When rhombohedral MgZn3Se3Te (R3m, rhombohedral) is calculated with PBEsol (remark: without LO-TO splitting), the top zone-centre optical mode is 287 cm^-1.

We ran PBEsol on HgZn3Se2Te2 (R3m) and found that its C33 is 97.45 GPa, its C44 is 18.31 GPa and its isotropic Poisson ratio (VRH) is 0.326.

When trigonal CsRbCd2P2 (11-20) (P-3m1, trigonal) (8.8 Å thick) is calculated with r2SCAN, the electron affinity (EA) is 2.21 eV.

We ran SCAN+rVV10 on triclinic InGa3PSb3 (P1, triclinic) and found that its theoretical energy band gap is 0.00 eV.